Computed values

Task: estimate the DFT-r2SCAN result for the 99Ru Mössbauer spectrum of Hf3Mn2Ru (Cmmm, #65).
Answer: isomer shift against Ru metal (Ru) -0.06 mm/s, quadrupole coupling (Ru) -0.10 mm/s, field gradient Vzz (Ru) -1.25 ×10²¹ V/m² and field gradient's asymmetry (Ru) 0.34

Task: estimate the DFT-r2SCAN result for the 99Ru Mössbauer spectrum of MoRuRhIr (Pmmm, #47).
Answer: isomer shift against Ru metal (Ru) -0.06 mm/s, quadrupole coupling (Ru) -0.16 mm/s, field gradient Vzz (Ru) -2.03 ×10²¹ V/m² and field gradient's asymmetry (Ru) 0.62

Task: estimate the DFT-r2SCAN result for the 99Ru Mössbauer spectrum of Zr2RuRh (P4/mmm, #123).
Answer: isomer shift against Ru metal (Ru) -0.01 mm/s, quadrupole coupling (Ru) -0.16 mm/s, field gradient Vzz (Ru) -2.01 ×10²¹ V/m² and field gradient's asymmetry (Ru) 0.00

Task: estimate the DFT-r2SCAN result for the 99Ru Mössbauer spectrum of La5Ru2Sb (I4/mcm).
Answer: isomer shift against Ru metal (Ru) 0.20 mm/s, quadrupole coupling (Ru) -0.16 mm/s, field gradient Vzz (Ru) -2.12 ×10²¹ V/m² and field gradient's asymmetry (Ru) 0.43

Q: What does DFT-r2SCAN give for the 99Ru Mössbauer spectrum of V2Co3Ru (Cmmm, #65)?
A: The isomer shift against Ru metal (Ru) is 0.14 mm/s, the quadrupole coupling (Ru) is 0.07 mm/s, the field gradient Vzz (Ru) is 0.88 ×10²¹ V/m² and the field gradient's asymmetry (Ru) is 0.57.

Q: What does DFT-r2SCAN give for the 99Ru Mössbauer spectrum of La3RuAg (Pnma)?
A: The isomer shift against Ru metal (Ru) is 0.33 mm/s, the quadrupole coupling (Ru) is -0.64 mm/s, the field gradient Vzz (Ru) is -8.29 ×10²¹ V/m² and the field gradient's asymmetry (Ru) is 0.96.

Q: What does DFT-r2SCAN give for the 99Ru Mössbauer spectrum of RuPd2In3 (P4/mmm, #123)?
A: The isomer shift against Ru metal (Ru) is -0.79 mm/s, the quadrupole coupling (Ru) is 0.21 mm/s, the field gradient Vzz (Ru) is 2.73 ×10²¹ V/m² and the field gradient's asymmetry (Ru) is 0.00.

Q: What does DFT-r2SCAN give for the 99Ru Mössbauer spectrum of PdRuF6 (P-31c)?
A: The isomer shift against Ru metal (Ru) is -0.34 mm/s, the quadrupole coupling (Ru) is 1.49 mm/s, the field gradient Vzz (Ru) is 19.2 ×10²¹ V/m² and the field gradient's asymmetry (Ru) is 0.70.

Q: What does DFT-r2SCAN give for the 99Ru Mössbauer spectrum of VRuRhPt (Pmmm, #47)?
A: The isomer shift against Ru metal (Ru) is -0.11 mm/s, the quadrupole coupling (Ru) is -0.26 mm/s, the field gradient Vzz (Ru) is -3.37 ×10²¹ V/m² and the field gradient's asymmetry (Ru) is 0.13.

Task: estimate the DFT-r2SCAN result for the 99Ru Mössbauer spectrum of BaRu2Ga3 (Cmcm, #63).
Answer: isomer shift against Ru metal (Ru) -0.40 mm/s, quadrupole coupling (Ru) -0.73 mm/s, field gradient Vzz (Ru) -9.48 ×10²¹ V/m² and field gradient's asymmetry (Ru) 0.39

Task: estimate the DFT-r2SCAN result for the 99Ru Mössbauer spectrum of LaRu3Ga2 (P6/mmm, #191).
Answer: isomer shift against Ru metal (Ru) -0.23 mm/s, quadrupole coupling (Ru) -0.52 mm/s, field gradient Vzz (Ru) -6.77 ×10²¹ V/m² and field gradient's asymmetry (Ru) 0.07

Task: estimate the DFT-r2SCAN result for the 99Ru Mössbauer spectrum of YHfRu2 (P4/mmm, #123).
Answer: isomer shift against Ru metal (Ru) -0.16 mm/s, quadrupole coupling (Ru) 0.15 mm/s, field gradient Vzz (Ru) 1.93 ×10²¹ V/m² and field gradient's asymmetry (Ru) 0.91

Q: What does DFT-r2SCAN give for the 99Ru Mössbauer spectrum of TmRu2Ge2 (I4/mmm, #139)?
A: The isomer shift against Ru metal (Ru) is -0.45 mm/s, the quadrupole coupling (Ru) is 0.35 mm/s, the field gradient Vzz (Ru) is 4.51 ×10²¹ V/m² and the field gradient's asymmetry (Ru) is 0.00.

Q: What does DFT-r2SCAN give for the 99Ru Mössbauer spectrum of Mg6RuGa2 (P-62m, #189)?
A: The isomer shift against Ru metal (Ru) is -0.37 mm/s, the quadrupole coupling (Ru) is 0.14 mm/s, the field gradient Vzz (Ru) is 1.80 ×10²¹ V/m² and the field gradient's asymmetry (Ru) is 0.00.

Q: What does DFT-r2SCAN give for the 99Ru Mössbauer spectrum of RuIr2Sn7 (Fmm2, #42)?
A: The isomer shift against Ru metal (Ru) is -0.60 mm/s, the quadrupole coupling (Ru) is -0.28 mm/s, the field gradient Vzz (Ru) is -3.67 ×10²¹ V/m² and the field gradient's asymmetry (Ru) is 0.06.

Task: estimate the DFT-r2SCAN result for the 99Ru Mössbauer spectrum of V2RuIr5 (Amm2, #38).
Answer: isomer shift against Ru metal (Ru) -0.07 mm/s, quadrupole coupling (Ru) -0.29 mm/s, field gradient Vzz (Ru) -3.81 ×10²¹ V/m² and field gradient's asymmetry (Ru) 0.47